Calculated properties

- tetragonal La$_{2}$O$_{2}$Te (I4/mmm, No. 139): PBE+D3 E$_{f}$ -3.06 eV atom⁻¹